FrK2I2Br [Cm] was studied in PET-MAD-S 1.6 (machine-learned potential), where its cell volume per atom equals 47.1 Å³/atom.
Within HISS+SOC, La4In4SeS [C2/m] is found to have a cell volume per atom of 28.5 Å³/atom.
Within GGA-PBEsol, Sr2CaNi3Si6 [C2/m] is found to have a cell volume per atom of 18.0 Å³/atom.
MgBiSbF12 [P1] (under biaxial strain of +1.5% in the (001) plane) was studied in r²SCAN+D3(BJ), where its cell volume per atom equals 13.5 Å³/atom.
Within DFT-LDA, GaBr2Cl [P1] is found to have a cell volume per atom of 24.8 Å³/atom.
Within PBE0, RbCsHg2As2 [P-3m1] is found to have a cell volume per atom of 34.2 Å³/atom.
Within MACE-MPA-0 (machine-learned potential), Sr2Au3Ge [R-3m] (-1.5% biaxial strain in the (0001) plane) is found to have a cell volume per atom of 23.1 Å³/atom.
SrTiPt2Ga [I-4m2] was studied in DFT-LDA, where its cell volume per atom equals 19.2 Å³/atom.
PtAu [P63/mmc] was studied in SG4, where its cell volume per atom equals 15.9 Å³/atom.
CaCd2PdPt [Cmcm] was studied in PET-MAD-S 1.6 (machine-learned potential), where its cell volume per atom equals 21.5 Å³/atom.
Ba2SrTiSn2O9 [P-3m1] was studied in HSE, where its cell volume per atom equals 13.3 Å³/atom.
Hf4PtPd [P4/mmm] (+2.4% uniaxial strain parallel to [001]) was studied in GGA-PBEsol, where its cell volume per atom equals 19.0 Å³/atom.